## baddeleyite-type hafnium(IV) oxide, (Ca_Hf–Y_Hf) defect complex
r2SCAN meta-GGA results
binding energy Eb (Ca_Hf^2- + Y_Hf^- → (Ca_Hf–Y_Hf)^3-, positive if bound): -0.38 eV

## ordered In1.5Ga0.5O3 in Ia-3, O_i defect
r2SCAN with HSE06 band edges results
(0/+) level relative to the valence band maximum: 0.92 eV
donor ionization energy (0/+): 1.82 eV
(2−/0) level relative to the valence band maximum: 1.99 eV
(2−/0) level's depth below the conduction band minimum: 0.76 eV

## Ba2TeSe5 in Cm, (001) surface, ending in BaSe2 over Te, from the bulk band edges
r2SCAN+rVV10 results
E_vac − E_CBM: 3.85 eV

## niobium oxide trifluoride in Aem2
r2SCAN+rVV10 results
mean atomic volume: 12.7 Å3/atom

## C12H16CaK2N12O16 in C2/m, Si on N's site, site 8j at 0.1 0.27 0.59
r2SCAN+rVV10 with HSE06 band edges results
remark: further charges may be stable
zero-phonon line energy E_ZPL for capture of a hole by the defect with charge -1: 3.74 eV
Franck–Condon shift for hole capture at charge -1: 0.95 eV
average vibrational quantum for hole capture by a center of charge -1: 117 meV
crossing-point barrier for nonradiative multiphonon hole capture by the center in charge state -1: 2.04 eV
peak photon energy emitted if hole capture by the -1 charge state is radiative: 2.79 eV
FWHM at 300 K of the luminescence from hole capture by a centre of charge -1: 0.79 eV

## Rb2AgVS4 in Fddd, (0 1 1) surface plane, Rb-terminated, with S beneath
r2SCAN+rVV10 results
vertical relaxation of surface rubidium (negative towards the centre of the slab): -0.21 Å

## 4H-carborundum in P63mc, (O_C–Ti_Si) defect complex
HSE06 hybrid DFT results
total magnetisation (charge state +2): 0 Bohr magnetons
total magnetisation (charge state +1): 1 Bohr magnetons
total magnetisation (charge state -1): 1 Bohr magnetons

## Ba5Ru2O10 in P63/mmc, (0001) surface, ending in half a plane of O over Ba
r2SCAN meta-GGA results
vertical relaxation of surface oxygen (negative towards the centre of the slab): -0.10 Å

## wurtzite CdSe in P63mc, Hf on Cd's site
HSE06 hybrid DFT results
remark: further charges may be stable
(+/2+) level relative to the valence band maximum: 1.52 eV
(+/2+) level's depth below the conduction band minimum: 0.07 eV
(0/+) level relative to the valence band maximum: 1.57 eV
donor ionization energy (0/+): 0.02 eV

## Ba3Zn5In2O11 in F-43m, (1 1 0) surface plane, terminated by ZnO2 (out of Zn3InO6), with 2 Ba, O, Zn2InO4 (out of Zn3InO6) and Ba2Zn4In2O8 beneath
r2SCAN meta-GGA results
E_surf: 1.36 J m-2

## Hg2SnS2Br2 in P21/c, (0 0 1) surface plane, S-terminated, with Hg, Hg (out of HgBr2) and S beneath, from the bulk band edges
r2SCAN+rVV10 results
E_vac − E_CBM: 3.91 eV

## ordered Cd0.5Zn0.5Te in Cm, (0 1 0) surface plane, CdZnTe2-terminated, with CdZnTe2 beneath, from the bulk band edges
r2SCAN+rVV10 results
E_vac − E_CBM: 3.94 eV